Simulation summary

wurtzite aluminum nitride, point defect Ni_Al, charge -2, spin 1/2, about Cs symmetry, nucleus: Ni with 4 N at 2.06 to 2.18 Å, part of the defect and with the most spin / DD-PBE0 on HSE06 geometries (remark: not checked against measurements) / C_Q(⁶¹Ni): 85.1 MHz
diamond cubic silicon, nearest-neighbor Se_Si–Ni_i pair, charge +1, spin 1/2, about Cs symmetry, nucleus: Ni with 5 Si at 2.31 to 2.41 Å and 1 Se at 2.43 Å, part of the defect, 4.6 Å from the atom with the most spin / PBEsol on HSE06 geometries (remark: not checked against measurements; probably depends on the cell's size) / C_Q(⁶¹Ni): -4.55 MHz